{"formula": "FeAs", "sg": "P63/mmc", "xc": "PBEsol", "net spin moment [μB per atom]": 0.41}
{"formula": "YScInN3", "sg": "#44", "xc": "PET-OMAD-S (machine-learned potential)", "formation energy from the elements [eV per atom]": -1.22}
{"formula": "Na6ZnSn2", "sg": "#12", "xc": "revTPSS", "remark": "doubtful: it includes the strain energy of another functional's geometry", "formation energy from the elements [eV per atom]": -0.17}
{"formula": "NaMgP", "sg": "P63mc", "case": "+0.75% biaxial strain in the (0001) plane", "xc": "LDA", "remark": "doubtful", "mean clamped-ion dielectric constant": 7.515, "n_avg (long-wavelength limit, mean over directions)": 2.741}